Calculated properties

Experiment gives GaP (F-43m) a Knoop hardness of 964 kgf/mm² (zincblende), a longitudinal speed of sound of 6.3 km/s, a transverse speed of sound of 3.75 km/s and a Debye temperature of 446 K (sphalerite).
Task: estimate the MACE-MPA-0+D3(BJ) (machine-learned potential) result for GaP (gallium phosphide).
Answer: HV (empirical estimate) 5.955 GPa, polycrystalline longitudinal sound velocity 5.724 km/s, S-wave velocity of the polycrystalline material 3.088 km/s and Debye temperature from elastic wave velocities 376.7 K

Measurements on GaAs (F-43m) find a Knoop hardness of 750 kgf/mm² (50 g load), a longitudinal speed of sound of 5150 m/s, a transverse speed of sound of 3.35 km/s (300 K) and a Debye temperature of 344 K (zincblende, 300 K).
Q: What does DFT (PBE) give for zinc-blende GaAs (F-43m)?
A: The HV (empirical estimate) is 6.149 GPa, the polycrystalline longitudinal sound velocity is 4.769 km/s, the S-wave velocity of the polycrystalline material is 2.835 km/s and the Debye temperature from elastic wave velocities is 325.3 K.